Calculated properties

Formula & Symmetry & Functional & Lowest optical phonon frequency at Γ (imaginary shown as negative) [cm⁻¹] \\
\hline
ordered GeS₀.₂₅Se₀.₅Te₀.₂₅ & P4mm & PET-MAD-S 1.6 (machine-learned potential) & -127.8 \\
LaAgAuGa₂ & P4/nmm & MACE-MPA-0 (machine-learned potential) & 21.76 \\